compound	space group	case	method	remark	result
the gas-phase oxidative addition Ru(dmbd)(CO)2 + H2S → RuH(dmbd)(SH)(CO)2	-	dmbd: 2,3-dimethylbutadiene	transition-state theory with Eckart tunneling on ωB97M-V//ωB97X-D3(BJ)	this method missed its lab check on rates; overstated, as the saddle lies below the reactants; may be far slower at low pressure	log10(k∞/k_coll) at 100 °C -0.5; log10(k∞/k_coll) at 200 °C -1.3; log10(k∞/k_coll) at 300 °C -1.9; log10(k∞/k_coll) at 400 °C -2.3
dissociation of adsorbed SiH2I2 into adsorbed SiHI2 and H on CO-precovered Ni/Si-terminated NiSi(111) (8.6 CO/nm²)	-	surface cell area 1.16 nm²	harmonic transition-state theory on optB88-vdW//rev-vdW-DF2	the same calculation in rev-vdW-DF2 missed its lab check on clean surfaces' barriers; the surface itself rearranges; it may split as it lands; the layer rearranges into a higher form than its reference, and a lower one may exist; the barrier may be too low, as DFT didn't follow the whole path	log10(kf/s⁻¹) at 200 °C -8.8; log10(kf/s⁻¹) at 300 °C -5.1; log10(kf/s⁻¹) at 400 °C -2.5
germanium (Ge)	-	defect pair of P on a lattice site and Bi on a lattice site, at the measured lattice, charge +1, spin 1/2, about Cs symmetry, nucleus: Ge with 3 Ge at 2.43 Å and 1 Bi at 2.70 Å, 4.48 Å from the atom with the most spin	PBEsol on HSE06 geometries	this charge is never the stable one	site spin magnetisation (Voronoi-cell integration) 0.045 electrons
monoclinic hafnia	P2_1/c, No. 14	defect pair of a substitutional Ti impurity at the Hf site and a substitutional Al impurity at the Hf site, charge 0, spin 1/2, about C1 symmetry, nucleus: Al with 6 O at 1.85 to 2.10 Å, part of the defect, 2.1 Å from the atom with the most spin	HSE06	a lower, rearranged state exists; the isotropic part lacks core polarization	principal ²⁷Al hyperfine coupling of smallest magnitude -13.3 MHz; intermediate-magnitude principal component of A(²⁷Al) -15.8 MHz; largest-magnitude principal component of A(²⁷Al) -15.8 MHz
a-InGaZnO (In:Ga:Zn = 3:2:1)	-	O atom (bonded to 1 In and 2 Ga; 2.63 Å from the defect) at interstitial H (charge -1; as a hydroxyl; nearest metals Ga at 2.6 Å, Ga at 2.6 Å, In at 2.6 Å, Ga at 2.6 Å and In at 2.7 Å)	HSE06 on r2SCAN geometries	such values missed their lab check; a learned potential made the glass; it may ionize in a larger cell; metals trap two of the electrons, and in HSE06 such forms are almost never as stable as charge +1	¹⁷O C_Q 5.54 MHz
Si₂Ge≡Ge• centre near the SiO2/relaxed Si0.5Ge0.5(001) interface	-	0.5 Å into the Si0.5Ge0.5 from interface 2, total charge +1, reaction: Ge-H + H on an anion → bare Ge + H2	r²SCAN	one path at one site in one model; only H's modes are counted; the same calculation in HSE06 missed its lab check	zero-point vibrational energy (ZPVE) correction to the forward barrier height, with H -0.139 eV; ZPE correction to the forward barrier (D) -0.098 eV; ΔZPE‡_rev (H) -0.012 eV; zero-point energy correction to the reverse barrier for deuterium -0.008 eV; zero-point energy correction to the reaction energy, with hydrogen -0.127 eV; ZPE correction to ΔE_rxn with D in place of H -0.090 eV
V on Ru's site in amorphous Ru37Ta37N26	-	mean over sites	r²SCAN	a learned potential made the glass	Bader charge of V 0.99 e; Bader volume of V 10.4 Å3; m_V 0.7 μB; distance from V to its nearest neighbor 2.16 Å
gas-phase dissociation Bi(NMe2)3⁺ → Bi(NMe2)2 + NMe2⁺ (rearranged)	-	-	ωB97M-V//ωB97X-D3(BJ)	not checked against measurements	0 K dissociation energy 0.79 eV